Calculated properties

crystal & symmetry & system & theory & remark & result \\
\hline
freestanding HfO$_2$ membrane with (100) faces and 6 cation layers, derived from the polar oIII polymorph (Pca2_1) & - & polar axis ∥ c, uncapped, 1×2 cell, Hf-site Nd doping in the surface cation plane, 2 Nd and 1 O vacancy per 51 Å² & r2SCAN+rVV10 & not checked against measurements; the doped film is only metastable; includes a lasting rearrangement of the host & mean effective coordination number of Nd 4.9; mean bond length of Nd 2.342 Å; mean Bader charge of Nd 2.17 e; shortest distance from Nd to Nd 4.89 Å; shortest distance from Nd to O vacancy 2.00 Å; mean change in the bond vectors far from the dopants 0.02 Å \\
clean monoclinic HfO$_2$($\bar{1}$11) surface & - & C atom (in C3H7O; bonded to H, O and 2 C) of the adsorbed product of the step Ti(OiPr)4 → Ti(OiPr)3* + OiPr*, coverage 0.76 × 10¹⁴ cm⁻² & HSE06 ΔSCF on r2SCAN+rVV10 geometries & its lab check passed, but had no case like this; the product may have lower forms & core-level C 1s binding energy (from the vacuum level of the adsorbate-free surface, calibrated to one measured line) 291.23 eV \\
amorphous Ga-Zn oxide (Ga:Zn = 2:1) & - & Zn atom (bonded to 3 O and 1 H; to 4 O without the defect; 1.65 Å from the defect) at an O vacancy holding two H (charge +2; as one H on metal and a hydroxyl; the missing O was bonded to 2 Ga and 1 Zn; nearest metals Zn at 1.7 Å, Ga at 1.8 Å, Ga at 3.1 Å, Ga at 3.3 Å and Ga at 3.3 Å) & r²SCAN & such values missed their lab check; a learned potential made the glass; includes a lasting rearrangement of the glass; the sign means little, as η is near 1 & quadrupole coupling C_Q of ⁶⁷Zn 11.9 MHz; field-gradient asymmetry η 0.90 \\
NH$_2$/NH-terminated a-Si$_3$N$_4$ (4.3 NH$_2$ nm⁻², 4.3 NH nm⁻²) & - & etch step (*N)2(*NH)Si(NH2) + H2O(g) → (*N)2(*NH)Si(OH) + NH3(g) (H2O replacing NH2), initial d(Si-N) = 1.71, 1.71, 1.81, 1.85 Å at the reacting Si, 1.71 Å bond broken, cell area 1.16 nm² & rev-vdW-DF2//r2SCAN+rVV10 & r2SCAN+rVV10 missed its lab check on barriers; its edge-sharing tetrahedra may be unusually reactive; one patch of a glass that a learned potential made; one site of one small amorphous model; other bonds change too; the surface is metastable, as it has a lower form & activation barrier (from the adsorbed state) 1.54 eV \\
Ti$_2$CN & I4$_1$/amd & vacancy-assisted lanthanum migration, ordered-alloy cell, substitutional defect at Ti as a complex with a Ti monovacancy & RPBE on r2SCAN geometries & the same calculation in r2SCAN missed its lab check; diffusion in real samples may be far faster & activation energy of diffusion with equilibrium vacancies (against bulk Ti) 8.69 eV \\
Si$_2$H$_6$_ad on the Si termination of tetragonal WSi$_2$(112) already bearing F adatoms at an areal density of 14.5 nm⁻² & - & 1.24 nm² of surface per periodic cell & rev-vdW-DF2 & the surface itself rearranges; the layer rearranges into a lower form than its reference; the layer has a lower arrangement that the search missed; may include a further rebuilding of the surface & longest Si-H bond length within the adsorbate 1.50 Å; Si-Si bond length within the adsorbate 2.35 Å \\
AlN & - & yttrium-vacancy pair (Y$_\text{Al}$–V$_\text{Al}$), charge -1, spin 1, about Cs symmetry, nucleus: N with 3 Al at 1.86 to 1.88 Å, with the most spin, mean of 2 alike & PBEsol on HSE06 geometries & - & isotropic ¹⁴N hyperfine coupling a 10.7 MHz; axial ¹⁴N hyperfine coupling b (A∥ = a + 2b) 14.2 MHz; quadrupole coupling eQVzz/h of ¹⁴N 3.95 MHz; net spin on the atom (in its Voronoi cell) 0.633 electrons \\
*CH$_2$F$_2$ → *CHF$_2$ + *H over Rh(100) & - & - & r2SCAN+rVV10//rev-vdW-DF2 & the same calculation in rev-vdW-DF2 missed its lab check & activation barrier from the adsorbed reactant 0.47 eV; energy of the transition state relative to the gas-phase reactant 0.13 eV \\
hydroxylated wurtzite ZnO(0001) slab carrying 5.6 bridging OH groups per square nanometer & - & band of the Hf-O stretch of O bonded to Hf and Zn (one mode per cell) at the reacting site after the step O-H* + HfCl4 → O-HfCl3* + HCl, cell covering 1.1 square nanometres & r2SCAN+rVV10 & not checked against measurements; the slab has an unscreened polarization field; the product may have lower forms & infrared intensity (per cell, field normal to the surface) 72 km/mol \\
clean (111)B surface of InAs with 2×2 reconstruction & - & reaction Ga(C2H5)3(g) → Ga(C2H5)2* + C2H5* (dissociative adsorption) at two atoms of one trimer (bare As and bare As), cell cross-section 1.92 nm² parallel to the surface & RPBE//r2SCAN+rVV10 & not checked against measurements & adsorption energy before reaction (negative if bound) 0.38 eV; reaction energy (from the separated reactants to the product, at the best site found) 0.01 eV \\
gas-phase dissociative electron attachment e⁻ + TaF5(NCMe) → TaF4(NCMe)⁻ (rearranged) + F & - & NCMe: acetonitrile & ωB97M-V//ωB97X-D3(BJ) & not checked against measurements & thermochemical threshold energy at 0 K 3.33 eV \\
the reaction MoF5* → MoF4* + F* on Si-terminated Mo3Si(110) precovered with 5.9 CH3 per nm² & - & 1.35 nm² cell & rev-vdW-DF2 & this method missed its lab check on clean surfaces' barriers; the surface itself rearranges; the layer rearranges into a higher form than its reference, and a lower one may exist; further bonds break past the saddle & energy of the transition state relative to the gas-phase reactant -1.67 eV; energy of the transition state less that on the clean surface, both relative to the gas 1.02 eV \\
H$_3$O⁺-assisted hydrolysis of Si(CH$_3$)(OH)$_2$–OSiH$_3$ (a cluster mimicking low-k organosilica) at the Si–O bond in water & - & associative pathway, 4 additional explicit waters, etchant concentration 1 mol/L & PBE0-D3(BJ)/SMD//B3LYP-D4 & this method missed its lab check; probably too high, as the hydronium must stay beside the bond & Gibbs energy barrier at 25 °C (largest rise from the reactants or any minimum reached first) 82.1 kJ/mol; log10 of the Eyring rate per bond in s⁻¹ (25 °C, 1 mol/L of etchant) -1.6 \\
adsorbed SiH$_2$Cl on NiSi(111) (mixed Ni/Si termination, CO precoverage 8.6 nm⁻²) & - & 1.16 nm² of surface per periodic cell & rev-vdW-DF2 & the layer rearranges into a higher form than its reference, and a lower one may exist & net Bader charge on the adsorbate 0.10 e; work function change on adsorption 0.03 eV; highest harmonic wavenumber of the adsorbate 2186 cm-1 \\
bare Si0.5Ge0.5(100), with buckled dimers (p(2×2)) & - & surface Si atom (bonded to 3 Ge, and to O of the adsorbate; 0.5 Å below the adsorbate-free surface's top heavy atom) beside intact adsorbed MoO2Cl2, coverage 0.82 per nm² & r2SCAN ΔSCF on r2SCAN+rVV10 geometries & its lab check passed, but had no case like this; one random arrangement of the alloy; at best metastable, as a reacted form is lower & core-level Si 2p3/2 binding energy (from the vacuum level of the adsorbate-free surface, calibrated to one measured line) 104.95 eV; core-level Si 2p3/2 binding-energy shift (relative to the substrate's own line) 0.74 eV; initial-state part of the Si 2p3/2 shift (relative to the substrate's own line) 0.66 eV; final-state (screening) part of the Si 2p3/2 shift (relative to the substrate's own line) 0.08 eV \\
(110) face of GaAs with no preadsorbed species & - & etch step *AsH2 + *AsH → *As + AsH3(g) (AsH3 forming from AsH2 and a neighbouring AsH; once the site has reacted with 3 HCl), computational cell spanning 1.35 nm² in the surface plane & rev-vdW-DF2//r2SCAN+rVV10 & not checked against measurements; the initial surface may have a lower form; the product's form varies between like surfaces & reverse barrier (from the adsorbed products) 0.53 eV \\
amorphous gallium zinc oxide with an atomic Ga:Zn ratio of 1:5 & - & Ga atom (bonded to 4 O; 3.32 Å from the defect) at an O vacancy holding two H (charge +2; as one H on metal and a hydroxyl; the missing O was bonded to 2 Ga and 1 Zn; nearest metals Ga at 1.7 Å, Zn at 2.0 Å, Ga at 2.9 Å, Zn at 3.0 Å and Ga at 3.3 Å) & LAK on r2SCAN geometries & such values missed their lab check; a learned potential made the glass & quadrupole coupling C_Q of ⁷¹Ga -22.8 MHz \\
bare anatase TiO2(101) & - & reaction SiH3(NiPr2) → SiH3* + NiPr2* (dissociative adsorption), 1.16 nm² cell & transition-state theory on rev-vdW-DF2//r2SCAN+rVV10 & r2SCAN+rVV10 missed its lab check on barriers & log10 of the rate constant of crossing the barrier in s⁻¹ (from the adsorbed state, 100 °C) 3.7; log10 of the rate constant of crossing the barrier in s⁻¹ (from the adsorbed state, 200 °C) 5.6; log10 of the rate constant of crossing the barrier in s⁻¹ (from the adsorbed state, 300 °C) 6.8; log10 of the rate constant of crossing the barrier in s⁻¹ (from the adsorbed state, 400 °C) 7.6 \\
aqueous Si-O scission with HF$_2$⁻ as the etching species (Si(OSiH$_3$)F$_2$-OSiH$_3$ cluster for SiO$_2$) & - & no additional explicit H2O molecules, 1 mol/L etchant, associative route & PBE0-D3(BJ)/SMD//B3LYP-D4 & this method missed its lab check; with so few waters the separated reactants lie too high, so the etchant seems too reactive & Gibbs energy of the reactant complex relative to the separated reactants (25 °C) 17.9 kJ/mol; Gibbs energy of the first transition state relative to the separated reactants (Si-F forms, 25 °C) 19.2 kJ/mol; Gibbs energy of the first intermediate relative to the separated reactants (adduct, 25 °C) -2.7 kJ/mol; Gibbs energy of the second transition state relative to the separated reactants (Si-F forms and H transfer, 25 °C) 66.3 kJ/mol; Gibbs energy of the second intermediate relative to the separated reactants (adduct, 25 °C) 9.2 kJ/mol; Gibbs energy of the third intermediate relative to the separated reactants (adduct, 25 °C) 5.7 kJ/mol \\
HfB2 & P6/mmm & dissolved Fe, rich limits set by the pure elements or spontaneous vacancies, ignoring other compounds & r²SCAN & this method missed its lab check; may not be converged with the cell's size; this route is in doubt & equilibrium activation energy of diffusion by Hf vacancies, from its most stable site (Hf-rich) 10.87 eV; equilibrium activation energy of diffusion by Hf vacancies, from its most stable site (B-rich) 6.56 eV \\
amorphous phase of In-Ga-Zn-O with 3:2:1 cation stoichiometry & - & O atom (bonded to 2 In and 1 Ga; 3.62 Å from the defect) at an O vacancy holding two H (charge 0; as two H on metals; the missing O was bonded to 2 In, 1 Ga and 1 Zn; nearest metals Zn at 1.7 Å, Ga at 2.0 Å, In at 2.8 Å, In at 2.8 Å and In at 3.2 Å) & HSE06 on r2SCAN geometries & such values missed their lab check; a learned potential made the glass; includes a lasting rearrangement of the glass & quadrupole coupling C_Q of ¹⁷O 5.50 MHz \\
amorphous Ga2O3 & - & O atom (neighbours Ga at 1.88 Å (which has 5 O), Ga at 1.89 Å (4 O), Ga at 1.95 Å (4 O); 2.91 Å from the defect) at an O vacancy (charge 0; the missing O was bonded to 3 Ga; nearest metals Ga at 2.1 Å, Ga at 2.1 Å, Ga at 2.3 Å, Ga at 3.0 Å and Ga at 3.2 Å), 1 eV broadening, energy scale calibrated to ZnO's measured peak & r2SCAN with half a core hole & not checked against measurements; a learned potential made the glass & peak cross-section of the O K-edge absorption (1st of 2 peaks) 1.58 Mb; peak cross-section of the O K-edge absorption (2nd of 2 peaks) 0.51 Mb \\
AlH$_2$(CH$_3$)* → AlH(CH$_3$)* + H* on θ-CuAl$_2$(101) (Al/Cu-terminated) & - & - & harmonic transition-state theory on optB88-vdW//rev-vdW-DF2 & the same calculation in rev-vdW-DF2 missed its lab check on barriers & log10 of the forward rate constant in s⁻¹ (200 °C) 10.9; log10 of the forward rate constant in s⁻¹ (300 °C) 11.3; log10 of the forward rate constant in s⁻¹ (400 °C) 11.5; log10 of the backward rate constant in s⁻¹ (300 °C, per site at unit coverages) 10.1; log10 of the reaction probability per collision from the gas (300 °C) 0.0 \\
amorphous phase of In-Ga-Zn-O with 4:1:1 cation stoichiometry & - & H atom (of a hydroxyl; nearest O at 0.980 and 1.73 Å; its O has In at 2.11 Å (which has 6 O), In at 2.29 Å (6 O), In at 2.38 Å (6 O)) at interstitial H (charge +1; as a hydroxyl; nearest metals In at 2.4 Å, In at 2.6 Å, In at 2.7 Å, Ga at 2.8 Å and Ga at 2.8 Å) & HSE06 on r2SCAN geometries & such values missed their lab check, which had only other elements; a learned potential made the glass; includes a lasting rearrangement of the glass & quadrupole coupling C_Q of ²H 0.244 MHz; field-gradient asymmetry η 0.08 \\
the reaction MoO2I2* → MoOI2* + O* on Mo(321) precovered with 5.4 Al per nm² & - & 1.11 nm² cell & rev-vdW-DF2 & this method missed its lab check on clean surfaces' barriers; it may split as it lands & activation barrier from the adsorbed reactant 0.33 eV \\
m-ZrO$_2$ & - & titanium-vacancy pair (Ti$_\text{Zr}$–V$_\text{O}$), charge -1, spin 1/2, on the O site with 3 Zr at a mean 2.09 Å, about C1 symmetry, nucleus: Zr with 6 O at 2.04 to 2.29 Å, 3.36 Å from the atom with the most spin & DD-PBE0 on HSE06 geometries & hardly checked against measurements for such a metal; the isotropic part lacks core polarization & axial ⁹¹Zr hyperfine coupling b (A∥ = a + 2b) -2.15 MHz \\
interstitial carbon impurity just beneath the (10$\bar{1}$1) face of ruthenium & - & 1.5 C nm⁻², minimum-energy subsurface site no deeper than 2.15 Å & rev-vdW-DF2 & - & height of C above the clean surface's top atoms -0.46 Å; distance from C to the nearest Ru 1.88 Å; Bader charge of C -0.68 e \\
MgAl2O4 spinel & Fd-3m & Mn on Mg's site & r2SCAN with HSE06 band edges & less sure for a partly filled d or f shell; the host's gap may be too narrow; this method missed its lab check & transition level above valence band (+2/+1) 1.41 eV; transition level below conduction band (+2/+1) 5.77 eV; transition level above valence band (+1/0) 2.42 eV; transition level below conduction band (+1/0) 4.76 eV \\
one H atom on freestanding graphene bearing a divacancy whose 4 pore-rim carbon atoms have been exchanged for O & - & as landed & r2SCAN+rVV10 & - & distance from the sheet's mid-plane 1.40 Å; Bader charge of H 0.06 e; magnetic moment in the PAW sphere of H 0.01 μB; shortest distance from the guest H to the sheet's C 1.11 Å; largest displacement of an atom of the sheet 0.41 Å; net spin moment 0.99 μB \\
the reaction AlH(CH3)2* → Al(CH3)2* + H* on Al/Ni-terminated NiAl(110) precovered with 22.4 Ni per nm² & - & 0.94 nm² cell & rev-vdW-DF2 & - & Al-H distance in the transition state (breaking bond) 2.04 Å; magnitude of the transition state's imaginary frequency (rigid slab) 335 cm-1; net Bader charge on the adsorbate in the transition state 0.56 e; zero-point correction to the forward barrier -0.06 eV \\
rutile GeO$_2$ & - & vacancy on O's site, direction-averaged, at a neutral defect density of 1e20 cm^-3 & HSE06 (partly with r2SCAN force constants) + T-matrix and Boltzmann transport & the same calculation in r2SCAN missed its lab check; a lower structure may have been missed; this charge state may not be the stable one & reduction of the lattice thermal conductivity at 300 K 29 %; added thermal resistivity at 300 K 7.9 m K/kW \\
CoH adsorbate on the Co/Si-terminated CoSi$_2$(110) facet & - & - & rev-vdW-DF2 & - & net Bader charge on the adsorbate -0.31 e; work function change on adsorption (one adsorbate per 1.21 nm²) 0.00 eV; highest harmonic wavenumber of the adsorbate 1915 cm-1 \\